First-principles data

formula  system  theory  remark  transition level above valence band of amorphous InGaZnO4 (+4/-2) [eV]
near-interface C_O in a-SiO₂/a-InGaZnO₄ (model 2)  z = 3.4 Å into amorphous InGaZnO₄, with z = 0 at interface 2  TASK  one site in one model; the glass itself may hold the carrier; includes a wider rearrangement of the stack; its depth differs with its charge; the same calculation in HSE06 missed its lab check  1.85